Computed values

Ge–Si bond cleavage in Ge(SiH$_{3}$)(OH)$_{2}$-SiH$_{3}$ (a cluster model of SiGe) by OH⁻ in aqueous solution, 6 additional explicit water molecules, 1 M etchant, associative mechanism; ωB97M-V/SMD//B3LYP-D4 (remark: this method missed its lab check; ωB97M-V's barriers for Ge and SiGe are far above those from measured etch rates); Gibbs energy barrier at 25 °C (largest rise from the reactants or any minimum reached first) 69.6 kJ/mol; log10 of the Eyring rate per bond in s⁻¹ (25 °C, 1 mol/L of etchant) 0.6; log10 of the second-order Eyring rate constant per bond in L mol⁻¹ s⁻¹ (25 °C, dilute limit) 0.6
aqueous oxidation of the Ge-Ge bond of GeH2-Ge on an edge of a ten-atom cage cut from germanium and capped with H, as on a (100) face (a cluster model of germanium) by H2O2, 3 extra explicit waters, c(etchant) = 1 mol/L, oxidation in one step; PBE0-D3(BJ)/SMD//B3LYP-D4 (remark: this method missed its lab check; B3LYP-D4 and ωB97M-V disagree, so the saddle may be misplaced; ωB97M-V's barriers for Ge and SiGe are far above those from measured etch rates); Gibbs energy barrier at 25 °C (largest rise from the reactants or any minimum reached first) 148.2 kJ/mol; log10 of the Eyring rate per bond in s⁻¹ (25 °C, 1 mol/L of etchant) -13.2